Simulation summary

| formula | case | functional | remark | result |
|---|---|---|---|---|
| amorphous Ga-Zn oxide (Ga:Zn = 1:5) | Zn atom (bonded to 4 O; 2.46 Å from the defect) at interstitial H (charge +1; as a hydroxyl; nearest metals Zn at 2.3 Å, Zn at 2.3 Å, Zn at 2.5 Å, Zn at 2.6 Å and Zn at 2.6 Å) | HSE06 on r2SCAN geometries | such values missed their lab check; a learned potential made the glass; the sign means little, as η is near 1 | quadrupole coupling C_Q of ⁶⁷Zn -21.7 MHz |
| a-GaZnO (Ga:Zn = 1:2) | Zn atom (bonded to 4 O; 3.36 Å from the defect) at an O vacancy (charge +2; the missing O was bonded to 1 Ga and 3 Zn; nearest metals Zn at 2.1 Å, Ga at 2.3 Å, Zn at 2.5 Å, Zn at 2.7 Å and Zn at 2.9 Å) | LAK on r2SCAN geometries | such values missed their lab check; a learned potential made the glass; includes a lasting rearrangement of the glass | quadrupole coupling C_Q of ⁶⁷Zn -21.3 MHz |
| amorphous Ga-Zn oxide (Ga:Zn = 1:1) | Zn atom (bonded to 5 O; to 4 O without the defect; 2.84 Å from the defect) at interstitial H (charge -1; as a hydroxyl; nearest metals Ga at 2.5 Å, Zn at 2.6 Å, Zn at 2.8 Å, Zn at 2.8 Å and Ga at 3.1 Å) | LAK on r2SCAN geometries | such values missed their lab check; a learned potential made the glass; metals trap two of the electrons; includes a lasting rearrangement of the glass; the sign means little, as η is near 1 | quadrupole coupling C_Q of ⁶⁷Zn 22.9 MHz |
| a-InZnO (In:Zn = 5:1) | Zn atom (bonded to 5 O; 2.87 Å from the defect) at an O vacancy with one H 3.7 Å away (charge -1; as H on metal; the missing O was bonded to 3 In; the metals nearest to the vacant site are In at 1.9 Å, In at 2.0 Å, In at 2.4 Å, In at 2.7 Å and Zn at 4.0 Å) | HSE06 on r2SCAN geometries | such values missed their lab check; a learned potential made the glass; the structure isn't a minimum in HSE06; it may ionize in a larger cell; metals trap two of the electrons, and in HSE06 such forms are almost never as stable as charge +1 | quadrupole coupling C_Q of ⁶⁷Zn 34.2 MHz |
| a-InZnO (In:Zn = 2:1) | Zn atom (bonded to 4 O; 3.60 Å from the defect) at interstitial H (charge -1; as a hydroxyl; nearest metals Zn at 2.1 Å, Zn at 2.4 Å, In at 2.7 Å, In at 2.8 Å and In at 2.9 Å) | HSE06 on r2SCAN geometries | such values missed their lab check; a learned potential made the glass; it may ionize in a larger cell; metals trap two of the electrons, and in HSE06 such forms are almost never as stable as charge +1 | quadrupole coupling C_Q of ⁶⁷Zn -23.6 MHz |
| In-Ga-Zn oxide (amorphous, 1:1:4 metal atomic ratio) | Zn atom (bonded to 4 O; 3.70 Å from the defect) at an O vacancy holding one H (charge +1; as H on metal; the missing O was bonded to 1 Ga and 2 Zn; nearest metals Ga at 1.8 Å, Zn at 2.1 Å, Zn at 2.8 Å, Zn at 3.2 Å and Zn at 3.3 Å) | HSE06 on r2SCAN geometries | such values missed their lab check; a learned potential made the glass | quadrupole coupling C_Q of ⁶⁷Zn -17.9 MHz |
| In-Ga-Zn oxide (amorphous, 2:1:1 metal atomic ratio) | Zn atom (with a share of the trapped electrons; neighbours O at 1.94, 1.95 and 2.20 Å; nearest metal In at 2.61 Å; 4.12 Å from the defect) at interstitial H (charge -1; as a hydroxyl; nearest metals Ga at 2.4 Å, In at 2.5 Å, Ga at 2.7 Å, Zn at 2.7 Å and In at 2.7 Å) | LAK on r2SCAN geometries | such values missed their lab check; a learned potential made the glass; metals trap two of the electrons, and in HSE06 such forms are almost never as stable as charge +1; includes a lasting rearrangement of the glass; the sign means little, as η is near 1 | quadrupole coupling C_Q of ⁶⁷Zn 24.2 MHz; field-gradient asymmetry η 0.89 |
| a-InZnO (In:Zn = 1:2) | Zn atom (bonded to 4 O; 2.94 Å from the defect) at an O vacancy with one H 2.9 Å away (charge -1; as H on metal; the missing O was bonded to 4 Zn; the metals nearest to the vacant site are Zn at 1.5 Å, Zn at 1.6 Å, Zn at 1.8 Å, Zn at 2.3 Å and Zn at 3.2 Å) | r2SCAN meta-GGA | such values missed their lab check; a learned potential made the glass; it may ionize in a larger cell; metals trap two of the electrons, and in HSE06 such forms are almost never as stable as charge +1 | quadrupole coupling C_Q of ⁶⁷Zn 34.5 MHz; field-gradient asymmetry η 0.21 |